First-principles data

Crystal, Symmetry, System, Functional, Result
TaNbO5, "C2/m, No. 12", at 4 GPa, DFT-r2SCAN, calculated band gap 2.32 eV
Hf2SSe3, P3m1, -1.2% uniaxial strain along [11-20], PET-OMat-S+D3(BJ) (machine-learned potential), "energy relative to the unstrained cell 1.170 meV/atom; uniaxial stress, positive in tension -1.364 GPa"